Calculated properties

| Formula | Case | Theory | Remark | ΔE_vac (P+ surface minus P− surface) [eV] |
|---|---|---|---|---|
| free-standing Hf₀.₅Zr₀.₅O₂ slab (parent phase: polar orthorhombic Pca21, orientation: (111), cation layers: 5) | polar axis c, Hf and Zr in alternate planes, with 2 × (O replaced by NH) on each face per 45 Å² cell | r2SCAN on r2SCAN+rVV10 geometries | not checked against measurements; sensitive to the arrangement of H | -1.32 |
| free-standing HfO₂ slab (parent phase: polar orthorhombic Pca21, orientation: (101), cation layers: 8) | polar axis c, at -1.5% biaxial strain, bare | r2SCAN+rVV10 | not checked against measurements; it may have no barrier to the lower form; only metastable | -2.87 |
| free-standing ZrO₂ slab (parent phase: polar orthorhombic Pca21, orientation: (011), cation layers: 8) | polar axis c, with 3 × (O replaced by NH) on each face per 38 Å² cell | r2SCAN on r2SCAN+rVV10 geometries | not checked against measurements; sensitive to the arrangement of H | -0.46 |